Calculated properties

| Compound | Symmetry | System | Method | Remark | E_surf [J m⁻²] | measured |
|---|---|---|---|---|---|---|
| hexagonal CdTe | - | (10-10) facet, 8.1 Å thick layer | DFT-PBE | - | 0.18 | - |
| wurtzite AlAs | P63mc | (10-10) surface, 10.4 Å film | PET-MAD-S 1.6 (machine-learned potential) | - | 0.75 | - |
| niobium vanadium arsenide (NbVAs4) | Cm, monoclinic | (010) facet, 8.4 Å thick layer | DFT-PBE | - | 1.47 | - |
| InGaNAs | R3m | (11-20) surface, 5.4 Å film | DFT-PBEsol | - | 0.27 | - |
| B2 AlPd | Pm-3m, cubic | (110) facet, 8.6 Å thick layer | PET-OMat-S (machine-learned potential) | - | 1.07 | - |
| palladium nickel silicide (PdNiSi2) | P21/m, monoclinic | (001) facet, 5.9 Å thick layer | DFT-PBE | - | 1.63 | - |
| In2GaP2Sb | P3m1, trigonal | (11-20) facet, 8.5 Å thick layer | DFT-PBEsol | doubtful: it includes the strain energy of another functional's geometry | 0.48 | - |
| platinum nickel germanide (PtNiGe2) | P21/m, monoclinic | (010) facet, 3.6 Å thick layer | DFT-PBE | - | 0.89 | - |
| fcc Ca | Fm-3m, cubic | (110) facet, 7.8 Å thick layer | DFT-PBE | - | 0.53 | - |
| D022-TiGa3 | I4/mmm, tetragonal | (100) facet, 5.6 Å thick layer | DFT-r2SCAN | doubtful: it includes the strain energy of another functional's geometry | 1.61 | - |
| HfZrCN | R3m, rhombohedral | (11-20) facet, 6.5 Å thick layer | DFT-PBE | doubtful: it includes the strain energy of another functional's geometry | 3.13 | - |
| TaNbN | P4/nmm | (100) surface, 4.7 Å film | DFT-PBE | - | 2.43 | - |
| Cu | Fm-3m, cubic | (110) facet, 8.8 Å thick layer | EAM (force field) | - | 1.41 | Cu (Fm-3m): mean surface energy 1.7 J/m² (approximate, solid-vapour) |
| Pb3Se2Te | P21/m, monoclinic | (010) facet, 8.8 Å thick layer | DFT-PBE | doubtful: it includes the strain energy of another functional's geometry | 0.31 | - |
| moncheite (PtTe2) | - | (10-10) facet, 3.5 Å thick layer | PBE+D3(BJ)-ATM | - | 0.55 | - |
| B33 ZrNi | - | (010) facet, 19.7 Å thick layer | PET-OMAD-S (machine-learned potential) | - | 1.44 | - |